{"formula": "tetragonal Ta-Pt-Cu compound TaPt14Cu", "sg": "P4/mmm, no. 123", "xc": "r2SCAN", "ε_2 at 3 eV excluding the intraband (Drude) term": 13, "ε_2 at 5 eV excluding the intraband (Drude) term": 6.6}
{"formula": "monoclinic Nb-W-Mo compound Nb2WMo8", "sg": "C2/m, no. 12", "xc": "r2SCAN", "ε_2 at 0.5 eV excluding the intraband (Drude) term": 48, "ε_2 at 0.75 eV excluding the intraband (Drude) term": 27, "ε_2 at 1 eV excluding the intraband (Drude) term": 30, "ε_2 at 1.25 eV excluding the intraband (Drude) term": 32, "ε_2 at 1.5 eV excluding the intraband (Drude) term": 32, "ε_2 at 2 eV excluding the intraband (Drude) term": 29}
{"formula": "tetragonal Ba2PtZn3Ge4 (barium platinum zinc germanide)", "sg": "P-4m2, no. 115", "xc": "r2SCAN", "ε_2 at 3 eV excluding the intraband (Drude) term": 11, "ε_2 at 5 eV excluding the intraband (Drude) term": 7.6}
{"formula": "MgZrP2", "sg": "R-3m", "xc": "r2SCAN", "ε_2 at 0.5 eV excluding the intraband (Drude) term": 0.83, "ε_2 at 0.75 eV excluding the intraband (Drude) term": 0.32, "ε_2 at 1 eV excluding the intraband (Drude) term": 1.8, "ε_2 at 1.25 eV excluding the intraband (Drude) term": 11, "ε_2 at 1.5 eV excluding the intraband (Drude) term": 29, "ε_2 at 2 eV excluding the intraband (Drude) term": 14}
{"formula": "orthorhombic TiNbB4 (titanium niobium boride)", "sg": "Immm, no. 71", "xc": "r2SCAN", "ε_2 at 3 eV excluding the intraband (Drude) term": 13, "ε_2 at 5 eV excluding the intraband (Drude) term": 9.9}
{"formula": "orthorhombic La3Al9Ge2 (lanthanum aluminum germanide)", "sg": "Immm, no. 71", "xc": "r2SCAN", "ε_2 at 0.5 eV excluding the intraband (Drude) term": 109, "ε_2 at 0.75 eV excluding the intraband (Drude) term": 78, "ε_2 at 1 eV excluding the intraband (Drude) term": 59, "ε_2 at 1.25 eV excluding the intraband (Drude) term": 45, "ε_2 at 1.5 eV excluding the intraband (Drude) term": 35, "ε_2 at 2 eV excluding the intraband (Drude) term": 26}
{"formula": "orthorhombic Dy2Rh3Si5 (dysprosium rhodium silicide)", "sg": "Ibam, no. 72", "xc": "r2SCAN", "ε_2 at 0.5 eV excluding the intraband (Drude) term": 74, "ε_2 at 0.75 eV excluding the intraband (Drude) term": 40, "ε_2 at 1 eV excluding the intraband (Drude) term": 27, "ε_2 at 1.25 eV excluding the intraband (Drude) term": 22, "ε_2 at 1.5 eV excluding the intraband (Drude) term": 18, "ε_2 at 2 eV excluding the intraband (Drude) term": 13}
{"formula": "tetragonal YCoNiB2 (yttrium cobalt nickel boride)", "sg": "I-4m2, no. 119", "xc": "r2SCAN", "ε_2 at 3 eV excluding the intraband (Drude) term": 12, "ε_2 at 5 eV excluding the intraband (Drude) term": 8.8}
{"formula": "orthorhombic Pd-Zn compound Pd3Zn4", "sg": "Immm, no. 71", "xc": "r2SCAN", "ε_2 at 0.5 eV excluding the intraband (Drude) term": 59, "ε_2 at 0.75 eV excluding the intraband (Drude) term": 34, "ε_2 at 1 eV excluding the intraband (Drude) term": 21, "ε_2 at 1.25 eV excluding the intraband (Drude) term": 16, "ε_2 at 1.5 eV excluding the intraband (Drude) term": 13, "ε_2 at 2 eV excluding the intraband (Drude) term": 11}
{"formula": "Fe2Ni", "sg": "P-3m1", "xc": "r2SCAN", "ε_2 at 3 eV excluding the intraband (Drude) term": 14, "ε_2 at 5 eV excluding the intraband (Drude) term": 6.1}
{"formula": "monoclinic Sb2AsSe", "sg": "Cm, no. 8", "xc": "r2SCAN+rVV10", "ε_2 at 3 eV excluding the intraband (Drude) term": 19, "ε_2 at 5 eV excluding the intraband (Drude) term": 5.9}
{"formula": "tetragonal Mg-Fe-Pt compound MgFePt2", "sg": "P4/mmm, no. 123", "xc": "r2SCAN", "ε_2 at 0.5 eV excluding the intraband (Drude) term": 64, "ε_2 at 0.75 eV excluding the intraband (Drude) term": 48, "ε_2 at 1 eV excluding the intraband (Drude) term": 40, "ε_2 at 1.25 eV excluding the intraband (Drude) term": 44, "ε_2 at 1.5 eV excluding the intraband (Drude) term": 42, "ε_2 at 2 eV excluding the intraband (Drude) term": 36}